First-principles data

crystal, space group, functional, result, experiment
triclinic LuBiB15C11N15H26Te3, No. 1, r2SCAN+rVV10, ρ 2.94 g/cm^3; energy relative to the most stable decomposition products 21 meV atom⁻¹; cohesive energy (E_coh) 5.27 eV/atom, -
monoclinic AlBS3, No. 9, r2SCAN+rVV10, ρ 2.51 g/cm^3; energy relative to the most stable decomposition products 89 meV atom⁻¹; cohesive energy (E_coh) 4.62 eV/atom, -
rhombohedral Sr7Sn2Bi2, No. 166, DFT (r2SCAN), ρ 4.57 g/cm^3; energy relative to the most stable decomposition products 25 meV atom⁻¹; cohesive energy (E_coh) 3.04 eV/atom, -
tetragonal trizinc diphosphide, -, DFT (r2SCAN), ρ 4.69 g/cm^3; energy relative to the most stable decomposition products -72 meV atom⁻¹; cohesive energy (E_coh) 2.51 eV/atom, "density = 4.55 g/cm³ (tetragonal, 286 K)"
tetragonal tellurium(IV) oxide, No. 113, DFT (r2SCAN), ρ 5.00 g/cm^3; energy relative to the most stable decomposition products 7 meV atom⁻¹; cohesive energy (E_coh) 3.70 eV/atom, "TeO2 (P41212): cohesive energy = 3.57 eV per atom (heats of formation); TeO2 (phase not stated): density = 5.91 g/cm³ (one of two forms listed, form not named)"
monoclinic B5C2, No. 15, r2SCAN+rVV10, ρ 2.71 g/cm^3; energy relative to the most stable decomposition products 52 meV atom⁻¹; cohesive energy (E_coh) 6.77 eV/atom, -
Li5Cu12Al12, I-43m, DFT (r2SCAN), ρ 4.75 g/cm^3; energy relative to the most stable decomposition products 79 meV atom⁻¹; cohesive energy (E_coh) 3.55 eV/atom; density of states at the Fermi level 0.35 per eV per atom, -
orthorhombic lanthanum tritelluride, No. 63, DFT (r2SCAN), ρ 6.49 g/cm^3; energy relative to the most stable decomposition products -12 meV atom⁻¹; cohesive energy (E_coh) 3.92 eV/atom; density of states at the Fermi level 0.19 per eV per atom, density = 6.88 g/cm³ (orthorhombic (pseudotetragonal))
Zr6Pt2Pb, I4/mcm, DFT-PBEsol, ρ 10.07 g/cm^3; energy relative to the most stable decomposition products 92 meV atom⁻¹; density of states at the Fermi level 1.10 per eV per atom, -
hexagonal Ti2TaVC4, No. 194, DFT (r2SCAN), ρ 7.75 g/cm^3; cohesive energy (E_coh) 7.38 eV/atom; density of states at the Fermi level 0.095 per eV per atom, -
rhombohedral Sr3Ca3Pb2O8, No. 160, DFT (r2SCAN), ρ 5.96 g/cm^3; energy relative to the most stable decomposition products 70 meV atom⁻¹; cohesive energy (E_coh) 5.05 eV/atom, -
cubic Ti3ZnN, No. 221, DFT-PBEsol, ρ 5.54 g/cm^3; energy relative to the most stable decomposition products 10 meV atom⁻¹; density of states at the Fermi level 0.69 per eV per atom, -
rhombohedral Na3Sc2Se3, No. 166, DFT (r2SCAN), ρ 3.06 g/cm^3; energy relative to the most stable decomposition products 48 meV atom⁻¹; cohesive energy (E_coh) 3.71 eV/atom; density of states at the Fermi level 0.36 per eV per atom, -
rhombohedral Ca3N, No. 167, DFT (r2SCAN), ρ 2.12 g/cm^3; energy relative to the most stable decomposition products 139 meV atom⁻¹; cohesive energy (E_coh) 3.29 eV/atom; density of states at the Fermi level 0.23 per eV per atom, -
La2Ti2O7, P21, DFT (r2SCAN), ρ 5.76 g/cm^3; energy relative to the most stable decomposition products -27 meV atom⁻¹; cohesive energy (E_coh) 7.01 eV/atom, "density = 5.78 g/cm³ (monoclinic layered perovskite, theoretical density from unit cell)"
tetragonal MgAl3, No. 123, DFT (r2SCAN), ρ 2.52 g/cm^3; cohesive energy (E_coh) 3.10 eV/atom; density of states at the Fermi level 0.371 per eV per atom, -